{"compound": "BaGa₄Sn", "space_group": "P3m1", "method": "rVV10", "remark": "doubtful: it includes the strain energy of another functional's geometry", "BaSn₅–BaGa₅ mixing energy (P6/mmm endmembers as reference) [meV/atom]": 15.38}
{"compound": "BaGaSn₄", "space_group": "P3m1", "method": "WC", "remark": "doubtful: it includes the strain energy of another functional's geometry", "BaSn₅–BaGa₅ mixing energy (P6/mmm endmembers as reference) [meV/atom]": 24.71}